Simulation summary

We ran rev-vdW-DF2 on the reaction Al(CH3CH(CH2)CH3)* + H* → Al* + CH3CH(CH3)CH3* on Al-terminated Al3Ti(110) (remark: this method missed its lab check) and found that its activation barrier with respect to the separately adsorbed reactants is 1.73 eV.